Calculated properties

Sc2Fe3Al (space group P63/mmc), (0001) surface, ending in Sc over 3 Fe by DFT-r2SCAN => E_vac − E_F 2.7 eV
MgAs2 (space group I4122, tetragonal), substitutional Si impurity at the As site, at the chemical potential limit most favorable to the defect by r2SCAN with HSE06 band edges => E_form (E_F at midgap) 1.84 eV
Ag2NiRhO4 (space group P2/m, monoclinic) by DFT-r2SCAN => formation energy from the elements -0.8 eV atom⁻¹
(011) Hf3BN2 surface (space group Immm, orthorhombic), N-terminated, with Hf and N beneath by DFT-r2SCAN => E_vac − E_F 4.2 eV
(101) Na2Cr2O7 surface (space group P-1, triclinic), O-terminated, with NaO2 beneath by DFT-r2SCAN => outward displacement of the outermost O atoms relative to the slab centre 0.03 Å
(001) C18H20N4NiO6 surface (space group P-1, triclinic), H-terminated, with H, C, H, N, 2 C, CH, 2 C and N beneath, from the bulk band edges by r2SCAN+rVV10 => valence band maximum below the vacuum level 3.3 eV
BaSi7N10 (space group Pc, monoclinic), neutral N vacancy, under N-rich growth conditions, 2a site at x = 0.22, y = 0.16, z = 0.34 by DFT-r2SCAN => E_f 4.8 eV
(001) MgZn2F6 surface (space group P42/mnm, tetragonal), ZnF2-terminated, with MgF2 beneath by DFT-r2SCAN => outward displacement of the outermost F atoms relative to the slab centre 0.03 Å, outward displacement of the outermost Zn atoms relative to the slab centre -0.20 Å
MgSeO3 (space group Pnma, orthorhombic), substitutional F impurity at the O site, 8d site (0.18, 0.08, 0.36) by r2SCAN with HSE06 band edges => unpaired electron number in the q = +1 state 0.00, unpaired electron number in the q = 0 state 1, unpaired electron number in the q = -1 state 0.00
(010) perovskite CaNbO3 surface, CaO-terminated, with O beneath and, on the other side, O-terminated, with Nb beneath by DFT-r2SCAN => avg. surface energy γ_s 1.34 J m-2, mean tensile surface stress τ (in-plane average) 0.4 N/m
Cu3FeS4 (space group I-42m), (112) surface, ending in Cu3Fe over 4 S by DFT-r2SCAN => E_vac − E_F 5.4 eV
(10-10) ZnO surface (space group P63mc, hexagonal), Zn2O2-terminated, with Zn3O3 beneath and, on the other side, Zn3O3-terminated, with Zn3O3 beneath by DFT-r2SCAN => avg. surface energy γ_s 1.44 J m-2, filled surface-state level above E_v 0.86 eV, mean tensile surface stress τ (in-plane average) -0.7 N/m
LaNiSn2 (space group Cmcm), (010) surface, ending in Sn over La by DFT-r2SCAN => outward displacement of the outermost Sn atoms relative to the slab centre -0.08 Å
(013) Ba4TeSe2S surface (space group Imma, orthorhombic), terminated by a half-occupied layer of Ba, with Se3S beneath, from the bulk band edges by DFT-HSE06 => valence band maximum below the vacuum level 4.0 eV
β-Ga2O3 (space group C2/m, monoclinic), substitutional S impurity at the O site adjacent to a substitutional F impurity at the O site by DFT-HSE06 (remark: the host may rearrange around F_O–S_O(+5); F_O–S_O(+5) may not be converged) => (5+/3+) transition level above the valence band 0.94 eV, (5+/3+) transition level below the conduction band 3.24 eV
Nb3Al2C (space group P4132), (110) surface, ending in 2 Nb over 2 Al by DFT-r2SCAN => outward displacement of the outermost Nb atoms relative to the slab centre -0.20 Å